## ZrIrSn [P-62m]
r2SCAN results
CIE L*: 76
a* coordinate in CIELAB color space: 1
CIELAB yellow-blue coordinate b*: -2
C*: 2

## Y2ReB6 [Pbam, no. 55]
r2SCAN results
CIE L*: 70
a* coordinate in CIELAB color space: -1
CIELAB yellow-blue coordinate b*: -1
C*: 2